Computed values

TiSiC2 (P-4m2)
functional: DFT (PBE)
D_calc: 3.493 g cm⁻³
average nearest-neighbour interatomic distance: 1.950 Å
unit-cell edge length a: 3.200 Å
unit-cell parameter c: 4.640 Å
mean Ti-site bond distance (CN = 4): 2.034 Å

cubic SrB6 (Pm-3m)
functional: DFT (PBEsol)
D_calc: 3.477 g cm⁻³
average nearest-neighbour interatomic distance: 1.890 Å
unit-cell edge length a: 4.176 Å
mean Sr-site bond distance (CN = 24): 3.072 Å
expt.: density 3.39 g/cm³ (288 K), a = 4.199 Å (cubic)

FeNbTe2Se2 (P-6m2)
functional: rVV10
D_calc: 6.500 g cm⁻³
average nearest-neighbour interatomic distance: 2.656 Å
unit-cell edge length a: 3.580 Å
unit-cell parameter c: 12.94 Å
mean Te-site bond distance (CN = 3): 2.817 Å

monoclinic Sn6SSe2Te3 (C2/m)
functional: DFT (PBE)
D_calc: 6.000 g cm⁻³
average nearest-neighbour interatomic distance: 3.031 Å
unit-cell edge length a: 7.587 Å
cell parameter along the b axis: 13.15 Å
unit-cell parameter c: 7.565 Å
β angle of the conventional unit cell: 109.6 °